Calculated properties

Ba2Hf3O9Sr in P4/mmm, at 4.5 gigapascals by r2SCAN meta-GGA → theoretical band gap 4.26 eV
Ga4NP3 in P3m1 by PBEsol+D3(BJ) → theoretical band gap 0.00 eV
α-tetrathiafulvalene (C6H4S4) in P21/c by HSE06+D3(BJ) → theoretical band gap 2.22 eV
Al4Ge2NiY2 in I4/mmm by HSE06 hybrid DFT → theoretical band gap 0.00 eV